Calculated properties

* an O vacancy near the interface of SiO2 on relaxed Si0.25Ge0.75(001), 1.5 Å into the amorphous SiO2 from interface 1, at a site bonded to 2 Si: TASK (remark: one site in one model; one charge is only metastable; the same calculation in HSE06 missed its lab check) transition level above valence band of Si0.25Ge0.75 (+1/0) -2.40 eV